1. 3C-SiC (F-43m), interstitial Fe: DD-RSH-CAM distance from the Fe atom to its nearest neighbour, C (charge +3) 1.93 Å, distance from the Fe atom to its nearest neighbour, Si (charge +2) 2.10 Å, distance from the Fe atom to its nearest neighbour, Si (charge +1) 2.07 Å, distance from the Fe atom to its nearest neighbour, C (charge 0) 1.90 Å